Computed values

- ScLiZnAl (F4̄3m): PET-OMAD-S (machine-learned potential) bulk modulus 68 GPa
- Ti₄TaMo₃Al₂ (P4mm): PBEsol bulk modulus 157 GPa
- Ca₂NF (R3̄m): PET-OMAD-S (machine-learned potential) bulk modulus 67 GPa
- Mg₂CdZnO₄ (R3̄m): PET-OMat-S (machine-learned potential) bulk modulus 146 GPa